Simulation summary

* hexagonal tantalum niobium carbide (TaNbC2) (space group P-6m2), W incorporated on the Nb sublattice, 1 out of 8: MACE-MPA-0 (machine-learned potential) substitution energy 0.8 eV
* triclinic manganese rhenium antimonide (MnReSb8) (space group P1): MACE-MPA-0 (machine-learned potential) GH 27.58 GPa, Hill-averaged Young's modulus 69.48 GPa, highest Γ-point phonon frequency of the simulation cell 213.8 cm-1, Voigt-Reuss-Hill Poisson ratio ν_VRH 0.260, longitudinal sound velocity vl (polycrystalline) 3.354 km/s, isotropic aggregate VS 1.911 km/s
* rhombohedral indium gallium nitride (InGaN2) (space group R-3m), (11-20) surface, 9.4 Å thick film: PBE (remark: doubtful: it includes the strain energy of another functional's geometry) surface energy 1.4 J m⁻²
* hexagonal hafnium nitride (HfN) (space group P6_3/mmc), (10-10) surface, 8.1 Å thick film: r2SCAN (remark: doubtful: it includes the strain energy of another functional's geometry) surface energy 2.3 J m⁻²